{"formula": "MgNaRb2F6", "sg": "#139", "case": "Cs-on-Rb substitution (CsRb), substituted fraction x = 1/6", "xc": "GGA-PBEsol", "DOS within ~0.4 eV of E_F [states/eV per atom]": 1.437}
{"formula": "Y6Ge3Se2Te", "sg": "#12", "case": "neutral missing Ge atom (VGe) (site 1 of 2), 36-atom host supercell", "xc": "r2SCAN+D3(BJ)-ATM", "DOS within ~0.4 eV of E_F [states/eV per atom]": 0.199}
{"formula": "Ta2Be17", "sg": "#166", "case": "neutral Be antisite on the Ta site (BeTa), 38-atom host supercell", "xc": "r²SCAN", "DOS within ~0.4 eV of E_F [states/eV per atom]": 0.145}
{"formula": "AlGaIn2P4", "sg": "#115", "case": "Sn-on-In substitution (SnIn), with 12.5% tin", "xc": "r²SCAN", "lattice constant a [Å]": 4.014, "lattice constant c [Å]": 11.44, "mean dopant–neighbour distance over the 4 closest atoms [Å]": 2.582, "ΔV_atom/V_atom [%]": 0.633}
{"formula": "Pd2Pt12MoV", "sg": "#139", "xc": "r²SCAN", "DOS within ~0.4 eV of E_F [states/eV per atom]": 1.015, "alloy formation enthalpy from the P4/mmm parent compounds VPt6Pd and MoPt6Pd [meV/atom]": -0.592}
{"formula": "(110)-oriented Al3Pt2Ru2Ti surface", "sg": "#99", "case": "10.9 Å thick", "xc": "r2SCAN+SOC", "remark": "doubtful: it includes the strain energy of another functional's geometry", "surface energy [J/m^2]": 1.83}
{"formula": "(010)-oriented ordered Mg0.5Zn0.5S surface", "sg": "#62", "case": "3.7 Å thick", "xc": "r²SCAN", "remark": "doubtful: the cells may differ in a second way, such as a distortion that only some of them made, so their differences needn't come from the stated change", "CBM depth below vacuum [eV]": 2.89}
{"formula": "Co4RuNb", "sg": "#216", "case": "Al-on-Co substitution (AlCo), substituted fraction x = 1/16", "xc": "HSE", "remark": "doubtful: the cells may be in different spin or electronic states, so their differences needn't come from the stated change", "DOS within ~0.4 eV of E_F [states/eV per atom]": 0.374, "electron spin polarization in an energy window around E_F [%]": -54.29, "total spin moment per cell [μ_B]": 31.87, "largest on-site spin moment [μ_B]": 2.216}